When CoAlO3 in Pna21 is calculated with r2SCAN, the net magnetic moment μ is 0.0 μB per atom.
We ran r2SCAN on Sc2ZrGa in Pnma and found that its mass density is 4.66 g/cm^3, its energy relative to competing phases is 95 meV per atom, its atomization energy per atom is 4.46 eV atom⁻¹ and its electronic density of states at the Fermi level N(EF) is 0.76 per eV per atom.
We ran r2SCAN on Ba2Au2Zn in Immm and found that its net magnetic moment μ is 0.0 μB per atom.
When Li2MgCl4 in Fd-3m is calculated with HSE06, the calculated energy band gap is 6.9 eV.